With hybrid DFT (HSE06), we obtain for a rhodium interstitial defect (Rh_i) in β-Si3N4 [#176] (energetically preferred configuration in each charge state) (remark: the supercell may bias an open shell's anisotropy; it may have changed its form; not checked against measurements) a change in formation energy at -1% strain under uniaxial stress along [100] in the most favourable orientation (charge 0) of -38 meV.